calcium hexafluoroplumbate (R-3); r²SCAN; effective mass of electrons 1.04 m_0
Nb3Pd (Cmmm); PET-OMat-S (machine-learned potential); formation energy from the elements -0.16 eV/atom